| compound | theory | E_rel (start = 0) [eV] |
|---|---|---|
| Si: silicon with 3 As added and 2 Si removed, in charge state +2, structure 1d38f5 | r2SCAN meta-GGA | -0.62 |
| HfO2: polar orthorhombic HfO2 with 1 Si, 1 Y and 1 H added, and 2 Hf removed, structure 9f6673 | PBEsol | -0.48 |